r2SCAN meta-GGA gives a neutral gallium vacancy (VGa) (site 2 of 4) in Ga4BAs3Sb2 (space group Cm, #8) (30-atom cell) an average displacement of first-nearest-neighbor atoms away from the defect site of -0.208 Å and a largest displacement magnitude among host-lattice atoms of 0.237 Å.

rVV10 gives a neutral sulfur vacancy (VS) (site 4 of 6) in Ta3WS6Te2 (space group P1, #1) (24-atom cell) an average displacement of first-nearest-neighbor atoms away from the defect site of -0.148 Å and a largest displacement magnitude among host-lattice atoms of 0.183 Å.

r2SCAN meta-GGA predicts that a neutral potassium vacancy (VK) (14-fold site) in potassium copper arsenide K3Cu3As2 (space group R-3m, #166) (32-atom cell) has an average displacement of first-nearest-neighbor atoms away from the defect site of -0.104 Å and a largest displacement magnitude among host-lattice atoms of 0.522 Å.

r2SCAN meta-GGA predicts that a neutral Nb-on-Ti antisite in Ti2Nb2C3 (space group P-1) (28-atom cell) has an average displacement of first-nearest-neighbor atoms away from the defect site of 0.025 Å and a largest displacement magnitude among host-lattice atoms of 0.032 Å.

r2SCAN meta-GGA predicts that a neutral Al vacancy (site 1 of 3) in InAl3As4 (space group P-4m2) (32-atom cell) has an average displacement of first-nearest-neighbor atoms away from the defect site of -0.355 Å and a largest displacement magnitude among host-lattice atoms of 1.182 Å.

DFT (PBEsol) gives a neutral O vacancy in CeCuOS (space group P4/nmm) (32-atom cell) an average displacement of first-nearest-neighbor atoms away from the defect site of 0.074 Å and a largest displacement magnitude among host-lattice atoms of 0.081 Å.

r2SCAN meta-GGA gives a neutral copper-on-tin antisite defect (CuSn) in copper tin gallium oxide CuSn2GaO4 (space group C2/m, #12) (32-atom cell) an average displacement of first-nearest-neighbor atoms away from the defect site of 0.012 Å and a largest displacement magnitude among host-lattice atoms of 0.150 Å.

DFT (PBEsol) gives a neutral titanium vacancy (VTi) (next to 4 Mn, 8 Rh and 2 Ti) in Ti-Mn-Rh compound Ti3MnRh4 (space group P4/mmm, #123) (32-atom cell) (remark: not the ground state) an average displacement of first-nearest-neighbor atoms away from the defect site of -0.003 Å and a largest displacement magnitude among host-lattice atoms of 0.111 Å.